First-principles data

According to RPBE ΔSCF on r2SCAN+rVV10 geometries, a surface Si atom (bonded to 4 Ni, and to S of the adsorbate; level with the adsorbate-free surface's top heavy atom) beside reacted MeSH (split into CH3S (on Si) and H (on Si)) on bare NiSi(010), in the setting Pnma, whose b is the shortest axis (coverage 0.89 per nm²) (remark: its lab check passed, but had no case like this; the thin slab distorts; the surface is metastable, as it has a lower form; other products may be lower) has a binding energy of the Si 2p3/2 photoemission line (zero at the Fermi level, calibrated using one measured line) of 99.54 eV and a Si 2p3/2 chemical shift referenced to the substrate's own Si 2p3/2 line of -0.14 eV.
According to r2SCAN+rVV10, the reaction Zr-O + H2O → Zr-OH + H-O of one molecule with one Zr-O bond in a-ZrO2 (at one 2.01 Å bond picked for a low transition state, with the attacked Zr bonded to 7 O, and the leaving O to 2 Zr at an angle of 150° to the bond, in the product) (remark: a learned potential made the glass; other bonds change too; the molecule falls apart with next to no barrier; the attacked bond doesn't fully break) has a leaving-group distance d(Zr–O_lg) at the attacked Zr of 2.25 Å, a distance from the molecule-derived O to the attacked Zr site of 2.20 Å, a distance d(O–H) between the molecule's O and the H being transferred of 1.69 Å and a d(O_leaving–H_transferred) of 0.99 Å.
At the ωB97M-V//ωB97X-D3(BJ) level, gaseous IrF(NH2) (name: amidofluoroiridium) (remark: a ground state's spin is unsure) shows an E(cation, optimized) − E(cation, neutral geometry) of -0.05 eV.
At the PBEsol level, HfO2 (polar orthorhombic Pca2₁) doped with Be on 3.12% of the cation sublattice and charge-balanced by vacancies on 1.56% of O sites ((111) film at +2% biaxial strain, one quasi-random Hf31BeO63 cell) (remark: not checked against measurements) shows an ε_r^S (static, mean) of 24.5, a static dielectric constant normal to the film at fixed strain of 24.1, an average ion-clamped dielectric constant ε_∞ of 5.02, a low-frequency dielectric constant along [100], the long axis, at constant strain of 20.7, a constant-strain static dielectric constant, b-axis component of 26.7 and an ε_33^S (static, polar axis c) of 26.1.
At the harmonic transition-state theory on RPBE//rev-vdW-DF2 level, the reaction Ti(HN(CH3)2)Cp(NH)* → TiCp(NH)* + HN(CH3)2* on N/Ti-terminated TiN(100) (remark: no saddle, as the path falls straight to the products) shows a log10 k_fwd (s⁻¹) at 200 °C of 12.7, a log10 k_fwd (s⁻¹) at 300 °C of 12.9, a log10 k_fwd (s⁻¹) at 400 °C of 13.0 and a log10 of the backward rate constant in site⁻¹ s⁻¹ at 300 °C and unit coverages of 8.7.
At the harmonic transition-state theory on RPBE//rev-vdW-DF2 level, the surface reaction MoF6_ads → MoF5_ads + F_ads on Mo(321) with 10.8 × 10¹⁴ cm⁻² of preadsorbed H (1.11 nm² cell) (remark: an adsorbed state may be short-lived; a ligand has nearly left the adsorbed molecule; may be too fast, as any rise to the separated fragments isn't counted; further bonds break past the saddle) shows a log10 k_fwd (s⁻¹) at 200 °C of 12.5, a log10 k_fwd (s⁻¹) at 300 °C of 12.5 and a log10 k_fwd (s⁻¹) at 400 °C of 12.5.
At the LAK on r2SCAN geometries level, an O atom (bonded to 1 Ga and 2 Zn; 3.33 Å from the defect) at an O vacancy (charge 0; the missing O was bonded to 3 Ga; nearest metals Ga at 1.4 Å, Ga at 1.6 Å, Ga at 3.3 Å, Zn at 3.3 Å and Zn at 3.3 Å) in amorphous indium gallium zinc oxide with an atomic ratio of In:Ga:Zn = 1:3:2 (remark: such values missed their lab check; a learned potential made the glass) shows a ¹⁷O quadrupolar coupling constant C_Q of 4.11 MHz.
At the r2SCAN level, Cu at the (11-24)[1-100] symmetric tilt grain boundary in hcp Ru (substituting for Ru 2.6 Å from the boundary plane, one solute atom per 0.65 nm²) (remark: this method missed its lab check) shows an E_seg vs. substitutional solute in bulk Ru (E_seg < 0: segregation favored) of -0.05 eV.
According to B2GP-PLYP-D3(BJ)//ωB97X-D3(BJ), the gas-phase electron-impact dissociative ionization e + C2F5CN → CF3CFCN⁺ + F + 2e (parent molecule: pentafluoropropionitrile) (remark: this method's mean absolute error is over its lab check's limit) has a thermochemical onset at 0 K of 14.67 eV.
According to rev-vdW-DF2, the surface reaction CH2C(CH2)NH_ads → CH2C(CH2)N_ads + H_ads on single-crystal Cu(111) (remark: this method missed its lab check) has a reaction barrier measured from the adsorbed reactant of 1.65 eV.
At the RPBE level, diffusion of the Ir vacancy along the Σ5 (310)[001] symmetric tilt grain boundary in CsCl-type IrAl (remark: not checked against measurements) shows an activation energy for migration along [001] of 2.47 eV, an activation energy for migration along [1-30] of 3.23 eV, a lowest activation energy for migration along the boundary minus that in the bulk of -1.77 eV and a migration barrier in the easiest direction minus the bulk's, plus the segregation energy of -1.25 eV.
According to r2SCAN+rVV10, a wurtzite-type Al0.67Sc0.33N(0001) capacitor with Ti-terminated TiN(111) electrodes at zero bias (10 cation planes thick, ordered alloy with zigzag chains of the rarer cation, rock-salt TiN strained to fit the film, abrupt single-domain model, planes counted from the interface that the polarization points away from) (remark: not checked against measurements; the electrode is strained by up to 5.6%) has an average Bader charge of the cations in cation plane 1 of 2.15 e, an average Bader charge of the cations in cation plane 2 of 2.23 e, an average Bader charge of the cations in cation plane 3 of 2.23 e, an average Bader charge of the cations in cation plane 4 of 2.23 e, an average Bader charge of the cations in cation plane 5 of 2.23 e and an average Bader charge of the cations in cation plane 6 of 2.23 e.
At the LAK on r2SCAN geometries level, a Zn atom (bonded to 4 O; 3.69 Å from the defect) at an O vacancy (charge 0; the missing O was bonded to 4 Zn; nearest metals Zn at 1.5 Å, Zn at 1.5 Å, Zn at 1.8 Å, Ga at 2.9 Å and Zn at 3.0 Å) in amorphous Ga-Zn mixed oxide with a molar Ga-to-Zn ratio of 1:2 (remark: such values missed their lab check; a learned potential made the glass; the sign means little, as η is near 1) shows a C_Q(⁶⁷Zn) of 22.8 MHz.
At the transition-state theory on optB88-vdW//r2SCAN+rVV10 level, WF6 adsorbed on a full inhibitor layer of (dimethylamino)trimethylsilane (bound by SiMe3(NMe2) + H* → SiC3H9* + C2H7N; 2.8 per nm²), less one molecule per cell, on amorphous SiO2 with 4.1 OH per nm² (1.45 nm² cell, gas at 10 Pa) (remark: not checked against measurements; one patch of a glass that a learned potential made; the slab has a lower form; with estimated vibrations) shows a log10 θ_mol,eq (fractional, non-reactive) at 400 °C of -8.7.
At the ωB97M-V//ωB97X-D3(BJ) level, gaseous C2F3O (SMILES F[C]1OC1(F)F) (remark: not checked against measurements) shows an adiabatic electron affinity (AEA) of 2.43 eV.
At the DD-PBE0 on HSE06 geometries level, a Cu(In) center in c-In2O3 (charge +1, spin 3/2, on the In site with 6 O at a mean 2.18 Å, about C1 symmetry, nucleus: O with 1 Cu at 2.01 Å and 3 In at 2.17 to 2.23 Å, 2.01 Å from the atom with the most spin, mean of 2 alike) (remark: the ground state is unsure) shows a ¹⁷O isotropic hyperfine coupling constant of -16.7 MHz, a ¹⁷O anisotropic hfi parameter (A∥ − a)/2 of -10.2 MHz, a ¹⁷O quadrupolar coupling constant C_Q of -3.73 MHz and an atomic spin population (Voronoi partitioning) of 0.182 electrons.
At the r2SCAN+rVV10 level, the reaction O-H* + O-Hf(C5H5)(NMe2)2* → (O)2Hf(C5H5)(NMe2)* + HNMe2 (later ligand exchange; following O-H* + HfCp(NMe2)3 → O-Hf(C5H5)(NMe2)2* + HNMe2; the grafted Hf is bonded to two O of the surface) on hydroxylated monoclinic-phase HfO2 (-111), OH site density 2.3 per nm² terminal plus 2.3 per nm² bridging (1.31 nm² cell) shows a ΔZPE‡ of -0.14 eV and a zero-point vibrational energy (ZPVE) correction to the reaction energy for forming the separated products of -0.06 eV.
According to HSE06 on r2SCAN geometries, an O atom (bonded to 3 In and 1 Zn at 1.87 to 2.23 Å) in amorphous InGaZnO4 (cooled at 270 K/ps) (defect-free, quenched sample 2) (remark: such values missed their lab check; a learned potential made the glass) has a ¹⁷O quadrupolar coupling constant C_Q of 2.08 MHz.
According to rev-vdW-DF2, platinum replacing one ruthenium atom in the topmost atomic plane of the aluminum/ruthenium-terminated (110) surface of RuAl (remark: this method missed its lab check on pure metals) has an energy to replace one ruthenium atom with platinum using the elemental solids as reservoirs of -1.69 eV and a solute segregation energy (zero at the corresponding site 4.2 Å deep, negative where this site is more stable) of -0.36 eV.
At the r2SCAN level, Al_i at the 30° Shockley partial in Si (Fd-3m) (Burgers vector 1/6⟨112⟩, line along ⟨110⟩, glide plane (111), core structure: glide set, with its core atoms paired along the line, one defect per 15.4 Å of line) shows a nearest-neighbor distance of Al at the dislocation core, charge state +1 of 2.64 Å, a Löwdin charge on Al at the dislocation core in charge state +1 of 0.26 e, a distance of the lowest-energy site from the dislocation core centre, charge state +1 of 0.6 Å and a Voronoi excess volume, before segregation, of its most favourable core site at charge +1 of 4.4 %.
According to ωB97M-V/SMD//B3LYP-D4 with no outer waters, [FeCl2(H2O)4] (solvent: water) (octahedral, quintet) has an IAO charge on Fe of 1.35 e, a mean partial charge per chlorine ligand in the intrinsic atomic orbital basis of -0.80 e, an average IAO charge per water ligand of 0.06 e, a q_IAO(most positive H) of 0.427 e and a spin population on Fe of 3.77.
At the B2GP-PLYP-D3(BJ)//ωB97X-D3(BJ) level, dissociative electron capture by gaseous SiOBr to give SiO + Br⁻ (remark: not checked against measurements) shows a thermochemical onset at 0 K of -2.03 eV.
According to r2SCAN on r2SCAN+rVV10 geometries, the reaction Si-N + NH3 → Si-NH2 + H-N of one molecule with one Si-N bond in a-SiOCN containing 11 at.% H (Si40O40N18C10H14 cell) (lowest found in a search over such bonds) (remark: barely checked against measurements; the glass is a bond-switching model; probably about 0.2 eV too low, to judge by coupled cluster on molecules) has an E(TS) − E(free molecule) − E(empty glass) of 0.60 eV.
According to r2SCAN, an In atom (bonded to 5 O; 3.76 Å from the defect) at an O vacancy (charge 0; the missing O was bonded to 4 In; nearest metals In at 1.9 Å, In at 2.1 Å, In at 2.3 Å, In at 3.0 Å and Ga at 3.2 Å) in amorphous In-Ga mixed oxide with a molar In-to-Ga ratio of 3:1 (remark: such values missed their lab check, which had only other elements; a learned potential made the glass; it may ionize in a larger cell) has a C_Q(¹¹⁵In) of 247 MHz and a η_Q of 0.81.